First-principles data

Formula, Space group, System, Functional, Remark, Result
Zr2FeAs2, P63/mmc, -, PBEsol+DMFT, -, largest local d moment surviving at long times in the paramagnet 0.538 μB; largest instantaneous d-shell magnetic moment 1.798 μB; quasiparticle mass renormalisation 1.403
silicon tetrahydride (SiH4), C2/c, under 2 GPa pressure, r2SCAN0, -, computed band gap Eg 7.5 eV
Nb3Si5C8, P3m1, +2.4% [1-100] uniaxial strain, SevenNet-0 (machine-learned potential), -, E_strained − E_unstrained 4.512 meV/atom; tension-positive uniaxial stress 5.185 GPa
LiZn2AlSe4, I-4, -, r²SCAN, -, CBM effective mass 0.19 m₀
TiP-type HfAs, -, -, LDA, -, volume 19 Å^3/atom
Hf2TiSe3Te3, Cm, -, PET-MAD-S 1.6 (machine-learned potential), doubtful: it includes the strain energy of another functional's geometry, formation energy from the elements -1.2 eV atom⁻¹
La2Mo2C3, C2/m, "+3% (100) biaxial strain, out-of-plane dimension fixed", GGA-PBEsol, -, E_strained − E_unstrained 22.36 meV/atom; half-trace of the in-plane stress tensor (compression negative) 7.065 GPa
Te3As4, R-3m, -1.5% [0001] uniaxial strain, r2SCAN+D3(BJ), -, unit-cell parameter a 3.978 Å; c-axis length 78.28 Å; theoretical density 6.339 g/cm3; avg. NN distance rNN 2.767 Å; d_min(As–first shell) 2.597 Å; largest As–ligand distance in the first coordination shell 2.960 Å